r2SCAN+rVV10 run on Be₂LiF₅ [P2₁] finished: frequency of the lowest-lying optical mode = 53 cm-1, highest Γ-point phonon frequency including LO–TO splitting = 1089 cm-1, summed width of the hyperbolic frequency windows = 606 cm-1, lowest IR-active phonon frequency = 88 cm-1
r2SCAN+rVV10 run on CaIn5N2 [P-3m1] finished: ΔHf = -0.36 eV atom⁻¹
r²SCAN run on AuCuS [Fd-3m] finished: volume per atom = 22.6 Å³ per atom
r2SCAN+rVV10 run on Hf₄ON₄ [Cm] finished: volume per atom = 12.5 Å³ per atom
r²SCAN run on RhF₃ [R-3c], temperature: 300 finished: Γ_4ph/Γ_total of heat-carrying phonons at room temperature (r2SCAN, BTE) = 10 %, thermal-conductivity-weighted median phonon mean free path at room temperature from r2SCAN BTE calculations = 65.2 nm
RPBE run on MgP₂O₆ [C2], compare: structure finished: RPBE equilibrium volume = 14.96 Å³ per atom, RPBE formation energy = -2.214 eV atom⁻¹
r²SCAN run on TlZr₃N [Pm-3m] finished: volume per atom = 18.4 Å³ per atom
r2SCAN+rVV10 with independent particles and HSE06's gap, at long wavelengths run on AlAuLi₂As₂ [Ibam], gap: HSE06, wavelength: 589, thickness: 500 finished: index of refraction n(λ → ∞) at the independent-particle level = 3.59, independent-particle birefringence Δn in the long-wavelength limit = 0.765
HSE06 run on CaSrI₂Br₂ [C2/m] finished: computed band gap = 4.91 eV
HSE06 run on ZrCs₄Te₃Se [P2₁/m] finished: computed band gap = 3.02 eV
PBEsol run on Al₃ZnCa₂ [R-3m], wavelength: 633, thickness: 10 finished: smallest principal value of ħω_p = 5.62 eV, ωp,mid/ωp,max (principal values) = 1, reflectivity at 633 nm = 56 %, −ε′/ε″ (633 nm) = 0.21, CIELAB L* = 83, red–green coordinate a* = -4
r²SCAN run on CdS₂C₂N₂ [Pnnm] finished: ion-clamped dielectric constant = 3.27, frequency of the lowest-lying optic mode at the zone centre = 16 cm-1, highest Γ-point phonon frequency including LO–TO splitting = 2215 cm-1
HSE06 run on Sn₂Au₂ScY [P-4m2] finished: computed band gap = 0.25 eV
r²SCAN run on Ir₂Lu₂Te [R-3m] finished: volume per atom = 23.6 Å³ per atom
r2SCAN, of the electrons alone, at long wavelengths run on Ti₇Ho₂Ba₇O₂₄ [R3] finished: refractive index (RI) = 2.222, double refraction = 0.086
r²SCAN run on WO₃ [R-3c] finished: ΔHf = -2.25 eV atom⁻¹ [measured: WO3 (α): formation enthalpy = -842.9 kJ/mol, or -2.184 eV/atom (298 K)]
PBEsol run on Sr2PdSiC6 [R3m] finished: magnetization M = 0.00 μ_B/atom
r2SCAN+rVV10 run on Y2PCl2 [R-3m] finished: smallest principal value of ħω_p = 0.08 eV, fraction of incident solar radiation absorbed by a flat surface = 57 %, −ε′/ε″ (1064 nm) = 3.12, reflectivity at 1064 nm = 68 %, T_vis (daylight, 10 nm thick film) = 66 %, ΔR between polarizations at 1064 nm = 68 points
PBEsol run on CaIn2Te [P4/mmm], wavelength: 633, thickness: 10 finished: smallest principal value of ħω_p = 0.28 eV, ωp,mid/ωp,max (principal values) = 1, reflectivity at 633 nm = 63 %, −ε′/ε″ (633 nm) = 0.03, CIELAB L* = 82, red–green coordinate a* = 2
HSE06 run on Ca₂P₂S₆ [P2₁/c] finished: computed smallest direct gap = 4.27 eV
r²SCAN run on Rh₂AgNaO₄ [P2/m] finished: ΔHf = -0.94 eV atom⁻¹
rev-vdW-DF2 run on Se₂S [P3m1] finished: ΔHf = 0.17 eV atom⁻¹
r²SCAN run on Mo₃Zr₃BP₂ [P-62m] finished: ΔHf = -0.86 eV atom⁻¹
r²SCAN run on InHg₂Mg₃ [Pmma] finished: fraction of incident solar radiation absorbed by a flat surface = 13 %, −ε′/ε″ (250 nm) = 3.39, reflectivity at 250 nm = 81 %, T_vis (daylight, 10 nm thick film) = 30 %, ΔR between polarizations at 250 nm = 1 points